Calculated properties

r2SCAN predicts that Ti-site Ni in anatase (TiO2) (net spin 1 μB at charge +1 and 0 μB at charge 0) (remark: the same atoms are lower as another defect; the host also self-traps holes; such energies were too low in their lab check) has a vertical excitation energy from the VBM to the defect level, initial charge state +1 of 1.26 eV.
r2SCAN gives a pair made of Si-site Ge and a C monovacancy in 4H-SiC (P63mc) (on the hexagonal site of Si and the quasi-cubic site of C, net spin 1 μB at charge -1 and 0 μB at charge -2) (remark: such energies were too low in their lab check) a Franck-Condon photoionization energy for electron release from charge -2 of 0.82 eV and a vertical emission energy for radiative hole capture at charge state -2 of 1.79 eV.
DD-r²SCAN gives a pair made of Ga-site Li and an O monovacancy in monoclinic Ga2O3 (on the O site with 3 Ga neighbours at a mean 1.91 Å and the Ga site with 6 O neighbours at a mean 2.00 Å, net spin 1 μB at charge -1 and 0 μB at charge -2, in a metastable form at charge -2) (remark: one charge is never the lowest (negative U); such values missed their lab check) a Franck-Condon photoionization energy for electron release from charge -2 of 3.22 eV.
HISS gives a pair made of a substitutional C impurity and an interstitial F atom in Si-I (net spin 0 μB at charge +1 and 1 μB at charge 0) (remark: one charge is never the lowest (negative U); such values missed their lab check) a Franck-Condon photoionization energy for electron release from charge 0 of 0.39 eV and a vertical emission energy for radiative hole capture at charge state 0 of 1.03 eV.
r2SCAN predicts that Mg on Hf's site next to interstitial H in HfZrO4 (Pc) (net spin 1 μB at charge +2 and 0 μB at charge +1, in a metastable form at charge +1) (remark: one charge would lose its carrier to a band; the host also self-traps holes; such energies were too low in their lab check) has a vertical excitation energy from the VBM to the defect level, initial charge state +2 of 1.02 eV.